Relaxed structures from a DFT study of these cases:
- tricarbonyl(trimethylenemethane)ruthenium adsorbed on a full inhibitor layer of butanoic acid (bound by nPrCOOH → C4H7O2* + ½ H2; 6.3 per nm²) on bare Ru(0001)
- the reaction [C4H7O2]* + Ru(tmm)(CO)3 → [C4H7O2]Ru(tmm)(CO)2* + CO (Ru(tmm)(CO)3 = tricarbonyl(trimethylenemethane)ruthenium) at a full inhibitor layer of butanoic acid (bound by nPrCOOH → C4H7O2* + ½ H2; 6.3 per nm²) on bare Ru(0001)
- the reaction Ru(tmm)(CO)3 → Ru(tmm)(CO)2* + CO* (Ru(tmm)(CO)3 = tricarbonyl(trimethylenemethane)ruthenium) at a full inhibitor layer of butanoic acid (bound by nPrCOOH → C4H7O2* + ½ H2; 6.3 per nm²) on bare Ru(0001)
- the reaction Ru(tmm)(CO)3 → C7H5O3Ru* + H* (by C-H scission; Ru(tmm)(CO)3 = tricarbonyl(trimethylenemethane)ruthenium) at a full inhibitor layer of butanoic acid (bound by nPrCOOH → C4H7O2* + ½ H2; 6.3 per nm²) on bare Ru(0001)
- tricarbonyl(trimethylenemethane)ruthenium adsorbed on a full inhibitor layer of butanoic acid (bound by nPrCOOH → C4H7O2* + ½ H2; 6.3 per nm²), less one molecule per cell, on bare Ru(0001)
- the reaction Ru(tmm)(CO)3 → C7H5O3Ru* + H* (by C-H scission; Ru(tmm)(CO)3 = tricarbonyl(trimethylenemethane)ruthenium) at a full inhibitor layer of butanoic acid (bound by nPrCOOH → C4H7O2* + ½ H2; 6.3 per nm²), less one molecule per cell, on bare Ru(0001)
- the reaction [C4H7O2]* + Ru(tmm)(CO)3 → [C4H7O2]Ru(tmm)(CO)2* + CO (Ru(tmm)(CO)3 = tricarbonyl(trimethylenemethane)ruthenium) at a full inhibitor layer of butanoic acid (bound by nPrCOOH → C4H7O2* + ½ H2; 6.3 per nm²), less one molecule per cell, on bare Ru(0001)

They can include metastable forms and reference structures, such as a clean host or a free molecule. Learned potentials proposed many of the starting structures, and made any amorphous part.

A slab (C43H69O21Ru101), relaxed in r2SCAN+rVV10 with the first 50 atoms held:
234
Lattice="13.485 0 0 -6.7425 11.6784 0 0 0 32.5" pbc="T T F"
Ru 0 1.557 6
Ru 2.697 1.557 6
Ru 5.394 1.557 6
Ru 8.091 1.557 6
Ru 10.788 1.557 6
Ru -1.349 3.893 6
Ru 1.348 3.893 6
Ru 4.045 3.893 6
Ru 6.742 3.893 6
Ru 9.439 3.893 6
Ru -2.697 6.229 6
Ru 0 6.229 6
Ru 2.697 6.229 6
Ru 5.394 6.229 6
Ru 8.091 6.229 6
Ru -4.046 8.564 6
Ru -1.349 8.564 6
Ru 1.348 8.564 6
Ru 4.045 8.564 6
Ru 6.742 8.564 6
Ru -5.394 10.9 6
Ru -2.697 10.9 6
Ru 0 10.9 6
Ru 2.697 10.9 6
Ru 5.394 10.9 6
Ru 1.348 0.779 8.126
Ru 4.045 0.779 8.126
Ru 6.742 0.779 8.126
Ru 9.439 0.779 8.126
Ru 12.136 0.779 8.126
Ru 0 3.114 8.126
Ru 2.697 3.114 8.126
Ru 5.394 3.114 8.126
Ru 8.091 3.114 8.126
Ru 10.788 3.114 8.126
Ru -1.349 5.45 8.126
Ru 1.348 5.45 8.126
Ru 4.045 5.45 8.126
Ru 6.742 5.45 8.126
Ru 9.439 5.45 8.126
Ru -2.697 7.786 8.126
Ru 0 7.786 8.126
Ru 2.697 7.786 8.126
Ru 5.394 7.786 8.126
Ru 8.091 7.786 8.126
Ru -4.046 10.121 8.126
Ru -1.349 10.121 8.126
Ru 1.348 10.121 8.126
Ru 4.045 10.121 8.126
Ru 6.742 10.121 8.126
Ru 0 1.556 10.239
Ru 2.697 1.559 10.246
Ru 5.399 1.55 10.242
Ru 8.085 1.563 10.239
Ru 4.041 8.565 10.246
Ru 2.696 10.899 10.249
Ru 10.788 1.565 10.253
Ru -1.349 3.886 10.269
Ru 1.344 3.893 10.251
Ru 4.05 3.891 10.26
Ru 6.737 3.89 10.262
Ru 9.439 3.897 10.271
Ru -2.697 6.226 10.259
Ru 0.006 6.234 10.26
Ru 2.699 6.232 10.255
Ru 5.395 6.224 10.268
Ru 8.092 6.225 10.265
Ru -4.048 8.57 10.251
Ru -1.341 8.565 10.262
Ru 1.341 8.564 10.267
Ru 6.746 8.568 10.261
Ru -5.399 10.898 10.267
Ru -2.704 10.904 10.251
Ru 0.007 10.901 10.259
Ru 5.395 10.897 10.26
Ru 9.454 0.737 12.258
Ru 1.339 0.775 12.309
Ru 4.046 0.8 12.26
Ru 6.751 0.777 12.273
Ru 12.088 0.768 12.265
Ru 0.013 3.106 12.307
Ru 2.7 3.088 12.26
Ru 5.379 3.091 12.315
Ru 8.101 3.096 12.303
Ru 10.763 3.074 12.327
Ru 1.35 5.428 12.294
Ru 4.052 5.404 12.308
Ru -1.357 5.463 12.289
Ru 6.772 5.465 12.313
Ru 9.48 5.463 12.314
Ru -2.697 7.792 12.261
Ru 0.003 7.813 12.334
Ru 2.721 7.782 12.3
Ru 5.362 7.809 12.298
Ru 8.09 7.778 12.296
Ru -4.027 10.119 12.303
Ru 1.349 10.132 12.311
Ru 6.725 10.148 12.324
Ru -1.384 10.163 12.305
Ru 4.037 10.166 12.27
O 1.321 5.186 14.343
O -1.487 5.558 14.35
O 7.993 7.646 14.346
O 1.198 0.646 14.376
O 10.501 2.75 14.433
O 8.255 2.876 14.361
O 5.248 3.193 14.398
O 0.169 3.257 14.372
O 4.12 5.136 14.39
O 9.758 5.533 14.411
O 6.925 5.667 14.384
O 2.915 7.771 14.367
O 5.155 7.89 14.369
O 0.08 8.095 14.427
O 1.238 10.025 14.374
O -3.842 10.067 14.385
O -1.627 10.421 14.401
O 6.687 10.458 14.418
C 9.347 2.595 14.935
C 0.759 4.225 14.933
C 7.439 6.68 14.94
C 4.032 7.843 14.947
C 4.716 4.185 14.971
C -2.592 5.582 14.959
C 0.629 9.092 14.975
C -2.758 10.345 14.968
C -6.207 11.427 14.975
H 3.125 0.99 15.988
H -1.763 7.764 16.118
H 4.861 0.944 16.153
H -0.545 1.827 16.174
H 3.215 10.013 16.228
H 4.957 9.955 16.227
H 9.823 1.027 16.25
C 9.227 1.946 16.293
H 8.182 1.665 16.427
C 0.848 4.195 16.437
C -2.518 5.792 16.442
C 7.414 6.734 16.444
H -3.479 7.711 16.445
C 4.023 8.037 16.434
C -2.832 10.707 16.424
H -0.106 11.242 16.431
H 6.872 3.966 16.544
C 4.747 4.213 16.479
C 0.569 9.21 16.479
C -6.323 11.602 16.466
C 3.934 0.554 16.584
H 2.231 5.8 16.567
H 6.604 8.69 16.616
H 8.327 8.668 16.589
H 11.856 0.558 16.697
H 1.551 3.391 16.695
H 0.573 6.291 16.733
C -2.519 7.289 16.749
C 4.072 9.541 16.716
H 1.593 11.078 16.747
H 1.389 0.27 16.826
H 3.852 3.684 16.829
H -0.118 3.865 16.829
H -1.599 5.341 16.818
H 4.617 5.252 16.793
H 8.265 6.141 16.799
H 6.523 6.208 16.786
H -0.334 8.711 16.828
H -3.753 10.299 16.845
C 12.856 0.973 16.85
H 5.99 2.52 16.942
H 10.12 5.315 16.93
H 4.888 7.546 16.881
H 3.12 7.597 16.858
H 1.402 8.628 16.886
H 6.939 10.65 16.945
C 1.286 5.518 17.035
C 7.464 8.144 17.003
H -1.984 10.272 16.954
C 0.622 10.645 16.985
C 6.001 3.601 17.094
H 10.727 3.102 17.309
C 9.69 2.796 17.469
H 9.086 3.708 17.503
C 3.806 0.945 18.05
H 3.731 2.027 18.176
C -2.252 7.538 18.227
C 4.082 9.834 18.207
C -0.439 1.394 18.302
H 0.554 1.828 18.448
H 4.046 10.906 18.405
H 2.914 0.499 18.499
C 1.422 5.459 18.548
H -1.23 7.257 18.495
C 7.489 8.159 18.523
H -2.395 8.586 18.498
C 0.373 10.736 18.482
H 4.669 0.605 18.627
H -1.173 2.139 18.615
C 6.111 3.928 18.577
H 6.167 5.008 18.74
H 3.224 9.373 18.704
H 4.986 9.441 18.68
H 7.068 0.097 18.81
H 10.145 1.142 18.796
C 9.547 2.055 18.79
H 2.174 4.722 18.848
H -2.926 6.943 18.849
H -0.567 10.254 18.768
H 8.362 7.625 18.907
H 6.602 7.674 18.941
H 7.526 9.178 18.916
H 12.957 0.54 18.977
H 8.508 1.769 18.963
H 7.001 3.481 19.024
H 0.478 5.174 19.024
H 1.72 6.425 18.963
H 1.172 10.246 19.043
H 5.246 3.559 19.135
H 9.871 2.671 19.634
O 1.213 8.383 21.133
O 4.561 11.589 21.112
O 6.831 1.233 21.246
C 3.573 11.346 21.634
C 7.551 0.48 21.72
C 1.501 9.358 21.658
Ru 1.983 10.943 22.616
C 3 9.921 24.331
C 9.168 0.585 24.371
H 2.729 8.879 24.444
H 4.055 10.151 24.413
C 0.685 10.593 24.409
H 10.21 0.867 24.455
H 8.446 1.379 24.515
H 0.363 9.566 24.524
H -0.076 11.35 24.555
C 2.047 10.923 24.695

A slab (C43H69O21Ru101), relaxed in r2SCAN+rVV10 with the first 50 atoms held:
234
Lattice="13.485 0 0 -6.7425 11.6784 0 0 0 32.5" pbc="T T F"
Ru 0 1.557 6
Ru 2.697 1.557 6
Ru 5.394 1.557 6
Ru 8.091 1.557 6
Ru 10.788 1.557 6
Ru -1.349 3.893 6
Ru 1.348 3.893 6
Ru 4.045 3.893 6
Ru 6.742 3.893 6
Ru 9.439 3.893 6
Ru -2.697 6.229 6
Ru 0 6.229 6
Ru 2.697 6.229 6
Ru 5.394 6.229 6
Ru 8.091 6.229 6
Ru -4.046 8.564 6
Ru -1.349 8.564 6
Ru 1.348 8.564 6
Ru 4.045 8.564 6
Ru 6.742 8.564 6
Ru -5.394 10.9 6
Ru -2.697 10.9 6
Ru 0 10.9 6
Ru 2.697 10.9 6
Ru 5.394 10.9 6
Ru 1.348 0.779 8.126
Ru 4.045 0.779 8.126
Ru 6.742 0.779 8.126
Ru 9.439 0.779 8.126
Ru 12.136 0.779 8.126
Ru 0 3.114 8.126
Ru 2.697 3.114 8.126
Ru 5.394 3.114 8.126
Ru 8.091 3.114 8.126
Ru 10.788 3.114 8.126
Ru -1.349 5.45 8.126
Ru 1.348 5.45 8.126
Ru 4.045 5.45 8.126
Ru 6.742 5.45 8.126
Ru 9.439 5.45 8.126
Ru -2.697 7.786 8.126
Ru 0 7.786 8.126
Ru 2.697 7.786 8.126
Ru 5.394 7.786 8.126
Ru 8.091 7.786 8.126
Ru -4.046 10.121 8.126
Ru -1.349 10.121 8.126
Ru 1.348 10.121 8.126
Ru 4.045 10.121 8.126
Ru 6.742 10.121 8.126
Ru 10.796 1.538 10.243
Ru 2.692 1.557 10.24
Ru 5.395 1.565 10.244
Ru 1.345 3.898 10.246
Ru 4.046 3.899 10.236
Ru 6.745 8.544 10.246
Ru 1.347 8.563 10.25
Ru -5.385 10.905 10.245
Ru -2.699 10.895 10.243
Ru -0.005 10.906 10.233
Ru 5.377 10.901 10.249
Ru 0.003 1.554 10.259
Ru 8.092 1.559 10.265
Ru -1.346 3.892 10.252
Ru 6.75 3.891 10.26
Ru 9.439 3.888 10.267
Ru -2.699 6.23 10.268
Ru 0.001 6.226 10.257
Ru 2.694 6.236 10.25
Ru 5.403 6.228 10.258
Ru 8.099 6.217 10.264
Ru -4.043 8.561 10.26
Ru -1.354 8.558 10.255
Ru 4.05 8.576 10.285
Ru 2.712 10.907 10.25
Ru 4.051 0.771 12.245
Ru 6.797 10.061 12.239
Ru 1.377 0.781 12.309
Ru 6.713 0.792 12.283
Ru 12.161 0.768 12.343
Ru 0.024 3.13 12.279
Ru 2.721 3.11 12.253
Ru 5.357 3.135 12.293
Ru 8.068 3.079 12.317
Ru 10.809 3.054 12.277
Ru 1.344 5.432 12.318
Ru 6.774 5.447 12.311
Ru 9.478 5.427 12.319
Ru -1.365 5.464 12.301
Ru 4.048 5.476 12.253
Ru 8.088 7.747 12.305
Ru -2.686 7.825 12.322
Ru 0.017 7.781 12.29
Ru 2.658 7.801 12.302
Ru 5.368 7.761 12.335
Ru -1.363 10.129 12.273
Ru 1.302 10.126 12.26
Ru -4.064 10.152 12.304
Ru 9.427 0.797 12.37
Ru 4.037 10.106 12.448
C 5.557 10.785 13.747
C 2.446 11.029 13.9
H 11.605 3.042 14.142
O 4.059 5.623 14.243
O 2.889 3.004 14.281
O 0.16 3.292 14.309
O -1.472 10.083 14.318
O 6.491 10.127 14.285
O 1.459 10.415 14.335
O 1.527 0.644 14.438
O 6.659 0.906 14.355
O 7.856 2.804 14.398
O 5.115 3.098 14.408
O 9.739 5.335 14.407
O -1.516 5.48 14.389
O 6.967 5.556 14.371
O 8.007 7.551 14.362
O 0.189 7.845 14.352
O 2.426 7.873 14.374
O -2.565 8.114 14.385
O -4.224 10.325 14.398
O 1.268 5.229 14.463
O 5.111 7.589 14.492
C 10.789 2.445 14.594
H 9.789 2.856 14.619
Ru 10.862 0.091 14.791
C 3.978 2.88 14.905
C 7.525 6.541 14.941
C 4.518 6.575 14.942
C 1.299 7.891 14.945
C -2.038 9.129 14.924
C 7.197 1.877 14.953
C 0.729 4.217 14.97
C -2.619 5.316 14.978
C -4.834 11.255 14.999
H -0.203 1.447 15.315
C 11.202 1.851 15.837
C 12.446 1.192 15.943
C 4.436 10.483 16.1
H 4.453 1.385 16.275
H 2.816 1.933 16.331
C 3.837 2.286 16.284
C 0.796 3.891 16.446
C -2.569 4.964 16.449
H 3.325 5.794 16.423
C 4.327 6.227 16.397
C 7.633 6.477 16.44
C 1.281 7.983 16.444
C -2.049 9.193 16.421
H 7.251 10.599 16.352
C -5.21 10.966 16.446
H 9.169 1.635 16.456
C 7.072 1.907 16.459
H 1.684 3.264 16.516
H 4.987 5.364 16.515
C 10.15 1.236 16.571
H -0.035 3.213 16.647
H 8.515 3.471 16.604
H -1.706 4.314 16.592
H 2.273 9.88 16.62
H 0.549 9.993 16.639
H -2.74 11.197 16.644
H 6.031 1.744 16.703
H 6.89 3.996 16.697
H 10.031 4.374 16.684
H 8.447 5.781 16.65
H -4.684 8.216 16.667
H 6.739 6.007 16.841
H 2.113 7.397 16.819
H 0.365 7.509 16.794
H 7.105 8.512 16.792
H -1.206 8.588 16.757
H -2.94 8.674 16.763
H -4.621 10.108 16.756
H 12.648 0.707 16.887
H 7.576 1.023 16.863
H -1.021 11.039 16.853
C 1.38 9.396 17.01
C 7.558 3.213 17.054
C 7.886 7.812 17.094
O 4.8 9.95 17.051
C -1.974 10.556 17.075
H 1.166 1.289 17.179
H -1.574 6.702 17.197
H -3.307 6.809 17.247
H 5.132 3.629 17.35
H 1.732 5.57 17.418
C -2.475 6.131 17.416
C 1.582 0.348 17.535
H 10.377 0.757 17.517
C 4.16 3.163 17.49
H 3.442 3.981 17.535
C 0.855 4.939 17.535
H -0.007 5.599 17.469
C 4.527 7.184 17.546
H 5.486 7.683 17.469
H 3.787 7.979 17.51
H 2.617 0.54 17.803
C 1.412 9.373 18.531
C 7.675 3.216 18.568
C 7.97 7.709 18.609
C -2.186 10.397 18.576
H 6.553 11.293 18.584
H 4.909 1.629 18.826
C 4.167 2.429 18.823
H -3.173 9.969 18.779
C -5.901 11.589 18.795
H 8.449 2.519 18.901
H 7.943 4.21 18.936
C 0.891 4.273 18.907
C -2.471 5.662 18.862
C 4.421 6.453 18.881
H 8.724 6.984 18.92
H 0.568 8.809 18.938
H 2.325 8.899 18.901
H 1.369 10.383 18.947
H 0.051 3.583 19.033
H 1.805 3.693 19.041
H 5.18 5.669 18.965
H 3.444 5.974 19
H 7.018 7.39 19.038
H -1.447 9.716 19.001
H 3.2 1.985 19.062
H 6.742 2.928 19.053
H -1.632 4.994 19.06
H 10.1 5.112 19.098
H 8.226 8.667 19.064
H -2.117 11.338 19.119
H -5.412 10.734 19.262
H 0.819 0.718 19.531
H 4.419 3.119 19.631
H -2.399 6.505 19.553
H 0.843 5.011 19.711
H 4.557 7.139 19.72

A slab (C36H63O18Ru100), relaxed in r2SCAN+rVV10 with the first 50 atoms held:
217
Lattice="13.485 0 0 -6.7425 11.6784 0 0 0 27.5" pbc="T T F"
Ru 0 1.557 6
Ru 2.697 1.557 6
Ru 5.394 1.557 6
Ru 8.091 1.557 6
Ru 10.788 1.557 6
Ru -1.349 3.893 6
Ru 1.348 3.893 6
Ru 4.045 3.893 6
Ru 6.742 3.893 6
Ru 9.439 3.893 6
Ru -2.697 6.229 6
Ru 0 6.229 6
Ru 2.697 6.229 6
Ru 5.394 6.229 6
Ru 8.091 6.229 6
Ru -4.046 8.564 6
Ru -1.349 8.564 6
Ru 1.348 8.564 6
Ru 4.045 8.564 6
Ru 6.742 8.564 6
Ru -5.394 10.9 6
Ru -2.697 10.9 6
Ru 0 10.9 6
Ru 2.697 10.9 6
Ru 5.394 10.9 6
Ru 1.348 0.779 8.126
Ru 4.045 0.779 8.126
Ru 6.742 0.779 8.126
Ru 9.439 0.779 8.126
Ru 12.136 0.779 8.126
Ru 0 3.114 8.126
Ru 2.697 3.114 8.126
Ru 5.394 3.114 8.126
Ru 8.091 3.114 8.126
Ru 10.788 3.114 8.126
Ru -1.349 5.45 8.126
Ru 1.348 5.45 8.126
Ru 4.045 5.45 8.126
Ru 6.742 5.45 8.126
Ru 9.439 5.45 8.126
Ru -2.697 7.786 8.126
Ru 0 7.786 8.126
Ru 2.697 7.786 8.126
Ru 5.394 7.786 8.126
Ru 8.091 7.786 8.126
Ru -4.046 10.121 8.126
Ru -1.349 10.121 8.126
Ru 1.348 10.121 8.126
Ru 4.045 10.121 8.126
Ru 6.742 10.121 8.126
Ru 0 1.559 10.248
Ru 8.091 1.554 10.24
Ru 6.737 3.898 10.243
Ru -4.049 8.568 10.249
Ru 4.04 8.565 10.248
Ru 2.696 10.902 10.247
Ru 2.693 1.558 10.252
Ru 5.395 1.553 10.254
Ru 10.786 1.558 10.259
Ru -1.343 3.893 10.254
Ru 1.351 3.886 10.265
Ru 4.054 3.891 10.269
Ru 9.444 3.892 10.251
Ru -2.7 6.225 10.255
Ru 0.003 6.23 10.259
Ru 2.704 6.225 10.266
Ru 5.394 6.224 10.268
Ru 8.087 6.223 10.262
Ru -1.343 8.563 10.258
Ru 1.346 8.558 10.267
Ru 6.744 8.567 10.259
Ru -5.404 10.9 10.261
Ru -2.7 10.903 10.254
Ru 0.012 10.891 10.256
Ru 5.392 10.896 10.256
Ru 1.332 0.772 12.307
Ru 4.035 0.786 12.262
Ru 6.761 0.773 12.282
Ru 9.471 0.806 12.285
Ru 12.08 0.788 12.272
Ru -0.008 3.121 12.325
Ru 2.733 3.096 12.302
Ru 5.465 3.08 12.312
Ru 8.137 3.111 12.255
Ru 10.781 3.068 12.276
Ru 1.328 5.437 12.299
Ru 4.05 5.402 12.328
Ru 9.456 5.422 12.298
Ru -1.387 5.469 12.299
Ru 6.766 5.468 12.325
Ru -2.705 7.787 12.26
Ru -0.001 7.808 12.322
Ru 2.719 7.776 12.304
Ru 5.356 7.813 12.299
Ru 8.094 7.774 12.29
Ru -4.035 10.119 12.292
Ru -1.388 10.141 12.297
Ru 1.357 10.111 12.312
Ru 6.725 10.149 12.314
Ru 4.035 10.169 12.275
O 6.895 0.911 14.347
O 1.176 5.3 14.343
O 8.032 7.652 14.341
O 1.18 0.651 14.376
O 6.026 2.974 14.388
O 3.019 3.085 14.359
O 0.041 3.36 14.398
O 4.034 5.09 14.416
O 9.64 5.275 14.383
O -1.633 5.619 14.384
O 6.869 5.73 14.391
O 2.897 7.762 14.372
O 5.132 7.932 14.37
O 0.033 8.067 14.4
O 1.214 9.98 14.37
O -3.881 10.064 14.369
O -1.656 10.333 14.39
O 6.697 10.448 14.394
C 6.661 2.015 14.914
C 0.563 4.374 14.944
C 7.399 6.734 14.94
C 4.007 7.931 14.946
C 3.611 4.036 14.958
C -2.743 5.476 14.966
C 0.581 9.06 14.961
C -2.783 10.264 14.957
C -6.221 11.425 14.963
H 4.741 10.255 15.804
H 3.006 10.189 15.877
H 8.21 4.032 16.024
H 2.985 0.785 16.161
H 4.724 0.82 16.24
H -1.952 7.632 16.223
C 7.217 2.161 16.314
H -3.689 7.606 16.274
H 8.113 1.538 16.355
H -0.651 1.74 16.398
C 3.854 3.81 16.429
C 0.49 4.489 16.444
C 7.302 6.866 16.439
C 3.975 8.342 16.389
H 6.598 8.876 16.395
C 3.909 9.875 16.402
C -2.843 10.529 16.434
H 4.769 3.215 16.475
C -2.78 5.671 16.453
H 1.45 6.387 16.49
C 0.491 9.151 16.465
H -0.22 11.164 16.534
C -6.357 11.548 16.463
H 1.07 1.879 16.574
H -0.265 6.482 16.569
H 8.297 8.752 16.64
C 3.842 0.358 16.691
C 7.526 3.581 16.747
H 6.619 4.185 16.699
C -2.802 7.175 16.738
H 3.065 3.16 16.809
H -0.416 3.983 16.782
H 4.757 5.691 16.764
H 6.387 6.373 16.762
H -0.413 8.631 16.783
H -3.731 10.047 16.843
H 6.301 10.926 16.793
H 1.481 11.027 16.813
C 0.208 1.307 16.919
H 1.315 3.904 16.856
H -1.906 5.218 16.916
H 9.817 5.19 16.86
H 8.118 6.284 16.878
H 3.104 7.908 16.881
H 4.866 7.992 16.904
C 7.35 8.3 16.934
H 1.318 8.562 16.871
H -1.969 10.101 16.922
H -5.454 11.123 16.912
H 6.505 1.702 17.013
C 0.581 5.915 16.951
C 0.527 10.555 17.042
H 3.09 5.639 17.236
C 4.015 5.065 17.257
C 3.944 10.443 17.812
H 3.834 11.531 17.802
C 3.781 0.655 18.182
H 9.084 3.092 18.181
C 8.113 3.594 18.153
C -2.762 7.46 18.232
H 4.886 10.206 18.313
C 0.034 1.43 18.425
H 3.662 1.722 18.381
C 7.152 8.39 18.44
H 3.138 10.032 18.425
H 8.252 4.611 18.529
C 0.651 5.974 18.469
H -2.946 8.512 18.454
C 0.299 10.536 18.547
H 2.938 0.136 18.646
H 4.688 0.32 18.688
H -0.054 2.477 18.727
H 5.355 4.218 18.74
C 4.415 4.773 18.695
H -1.792 7.192 18.655
H 6.169 8.013 18.738
H 12.621 0.91 18.767
H 1.532 5.447 18.846
H -3.52 6.874 18.759
H 0.7 7.004 18.831
H 7.23 9.422 18.793
H -0.68 10.117 18.797
H 7.458 3.074 18.857
H -0.224 5.505 18.928
H 0.884 1.005 18.963
H 7.9 7.8 18.975
H 0.354 11.539 18.977
H 1.045 9.918 19.054
H 3.655 4.171 19.202
H 4.541 5.693 19.27

A slab (C43H69O21Ru101), relaxed in r2SCAN+rVV10 with the first 50 atoms held:
234
Lattice="13.485 0 0 -6.7425 11.6784 0 0 0 32.5" pbc="T T F"
Ru 0 1.557 6
Ru 2.697 1.557 6
Ru 5.394 1.557 6
Ru 8.091 1.557 6
Ru 10.788 1.557 6
Ru -1.349 3.893 6
Ru 1.348 3.893 6
Ru 4.045 3.893 6
Ru 6.742 3.893 6
Ru 9.439 3.893 6
Ru -2.697 6.229 6
Ru 0 6.229 6
Ru 2.697 6.229 6
Ru 5.394 6.229 6
Ru 8.091 6.229 6
Ru -4.046 8.564 6
Ru -1.349 8.564 6
Ru 1.348 8.564 6
Ru 4.045 8.564 6
Ru 6.742 8.564 6
Ru -5.394 10.9 6
Ru -2.697 10.9 6
Ru 0 10.9 6
Ru 2.697 10.9 6
Ru 5.394 10.9 6
Ru 1.348 0.779 8.126
Ru 4.045 0.779 8.126
Ru 6.742 0.779 8.126
Ru 9.439 0.779 8.126
Ru 12.136 0.779 8.126
Ru 0 3.114 8.126
Ru 2.697 3.114 8.126
Ru 5.394 3.114 8.126
Ru 8.091 3.114 8.126
Ru 10.788 3.114 8.126
Ru -1.349 5.45 8.126
Ru 1.348 5.45 8.126
Ru 4.045 5.45 8.126
Ru 6.742 5.45 8.126
Ru 9.439 5.45 8.126
Ru -2.697 7.786 8.126
Ru 0 7.786 8.126
Ru 2.697 7.786 8.126
Ru 5.394 7.786 8.126
Ru 8.091 7.786 8.126
Ru -4.046 10.121 8.126
Ru -1.349 10.121 8.126
Ru 1.348 10.121 8.126
Ru 4.045 10.121 8.126
Ru 6.742 10.121 8.126
Ru 8.093 1.545 10.244
Ru -0.009 1.553 10.249
Ru 2.695 1.561 10.248
Ru 5.391 1.554 10.244
Ru 10.795 1.558 10.235
Ru 6.736 3.907 10.24
Ru 9.444 3.893 10.249
Ru -4.044 8.568 10.241
Ru 6.747 8.564 10.249
Ru -2.699 10.903 10.249
Ru 2.698 10.894 10.244
Ru 5.398 10.891 10.231
Ru -1.345 3.891 10.259
Ru 1.362 3.894 10.259
Ru 4.052 3.901 10.259
Ru -2.698 6.214 10.26
Ru 0.003 6.224 10.26
Ru 2.706 6.231 10.272
Ru 5.392 6.231 10.272
Ru 8.092 6.221 10.256
Ru -1.346 8.559 10.254
Ru 1.34 8.556 10.262
Ru 4.042 8.564 10.256
Ru -5.401 10.895 10.253
Ru 0.01 10.89 10.252
Ru 1.341 0.765 12.283
Ru 4.036 0.792 12.258
Ru 6.708 0.776 12.289
Ru 9.385 0.776 12.292
Ru 12.087 0.797 12.316
Ru 0.045 3.136 12.3
Ru 2.748 3.107 12.291
Ru 5.457 3.107 12.271
Ru 8.067 3.105 12.273
Ru -1.377 5.454 12.315
Ru 1.345 5.451 12.305
Ru 6.758 5.488 12.314
Ru 9.466 5.461 12.328
Ru -2.698 7.771 12.252
Ru -0.004 7.795 12.309
Ru 2.721 7.801 12.297
Ru 5.363 7.836 12.298
Ru 8.095 7.78 12.272
Ru -4.025 10.112 12.288
Ru -1.385 10.125 12.285
Ru 1.34 10.108 12.312
Ru 4.044 10.148 12.271
Ru 6.745 10.153 12.31
Ru 10.872 3.014 12.398
Ru 4.053 5.411 12.354
H 9.521 3.665 13.263
C 11.448 1.813 14.07
O 1.317 0.618 14.331
O 3.061 3.053 14.327
O 6.007 3.086 14.293
O 7.986 7.696 14.305
O 2.917 7.854 14.348
O 6.358 0.889 14.395
C 9.11 1.072 14.382
O 0.259 3.354 14.351
O 1.227 5.369 14.372
O -1.584 5.491 14.412
O 9.669 5.61 14.415
O 6.855 5.759 14.36
O 0.069 7.997 14.363
O 5.145 8.04 14.372
O 1.19 9.946 14.374
O -3.845 10.012 14.371
O -1.614 10.146 14.364
O 6.862 10.399 14.382
H 8.758 2.101 14.497
O 4.034 5.066 14.52
H -1.145 2.058 14.644
C 10.504 0.932 14.713
H 8.454 0.338 14.831
C 6.374 2.043 14.91
C 0.68 4.387 14.943
C 7.397 6.757 14.911
C 4.029 7.878 14.946
C 0.616 8.978 14.947
C -6.031 11.365 14.936
C 3.626 3.977 15
C -2.701 5.517 14.998
C -2.728 10.094 14.954
H 5.092 11.069 15.462
C 4.123 11.53 15.606
H 3.333 10.787 15.699
H 8.093 3.973 16.007
H 1.132 1.853 16.226
H 4.995 0.426 16.341
C 6.915 2.213 16.313
H 6.429 4.278 16.321
H 7.781 1.557 16.379
H 4.694 2.927 16.441
C 0.557 4.393 16.443
C 7.382 6.85 16.409
H -1.887 7.511 16.447
C 4.001 7.585 16.414
H 8.238 8.793 16.436
C 0.617 8.934 16.446
C -2.715 10.219 16.45
C -6.049 11.466 16.44
H 3.266 0.563 16.47
C 3.812 3.565 16.453
C -2.732 5.552 16.497
H 3.126 6.955 16.545
H -3.62 7.506 16.529
H 6.52 8.783 16.451
C 7.261 3.657 16.647
H 4.868 6.962 16.607
H -0.485 1.573 16.725
H 2.996 2.875 16.679
H -0.354 3.846 16.697
H -0.243 6.345 16.711
H 1.476 6.279 16.685
H 1.461 8.295 16.717
H 1.373 3.789 16.839
H 6.529 6.292 16.789
H 8.261 6.312 16.77
H -0.264 8.376 16.759
H -1.852 9.688 16.845
H 6.649 10.836 16.847
H -5.104 11.056 16.799
C 4.129 0.01 16.852
C 0.56 1.223 16.908
H -1.867 5.04 16.905
H 9.859 5.038 16.855
C -2.733 7.018 16.933
C 7.385 8.287 16.889
H -3.611 9.762 16.871
H -0.073 10.924 16.886
H 6.205 1.804 17.038
H 1.65 10.736 17.008
C 0.6 5.763 17.074
C 0.704 10.233 17.219
H 3.156 9.393 17.272
Ru 11.002 1.161 17.383
H 4.87 5.167 17.409
H 4.883 9.275 17.439
H 3.135 5.299 17.523
C 3.964 8.689 17.464
C 3.958 4.59 17.559
C 9.297 1.185 18.048
C 7.579 3.914 18.118
C 4.267 0.15 18.359
C 0.961 1.454 18.352
H 8.61 3.665 18.368
H 7.427 4.964 18.375
C -2.662 7.173 18.443
C 7.403 8.42 18.402
H 2.044 1.38 18.451
C 11.243 2.663 18.506
C 0.624 5.707 18.593
C 4.94 11.555 18.621
H 4.281 1.195 18.669
H 0.661 2.446 18.698
H -2.767 8.218 18.744
H 7.365 9.467 18.714
C 0.58 9.922 18.707
H -1.551 11.368 18.707
O 8.383 1.112 18.759
H 6.947 3.319 18.778
H -1.713 6.805 18.832
C 3.776 8.048 18.835
H 8.304 7.979 18.829
C 3.994 3.945 18.937
H -3.454 6.6 18.931
H 2.818 7.525 18.888
H 6.548 7.92 18.86
H -0.343 9.369 18.909
H -3.303 11.339 18.88
H 0.518 0.722 19.027
H 4.834 3.257 19.034
H -0.237 5.163 18.986
H 1.52 5.201 18.96
H 0.611 6.71 19.028
H 4.553 7.304 19.03
H 1.409 9.294 19.039
H 3.078 3.383 19.136
O 11.377 3.573 19.203
H 0.581 10.82 19.321
H 3.81 8.787 19.634
O 4.998 10.982 19.626
H 4.096 4.701 19.718
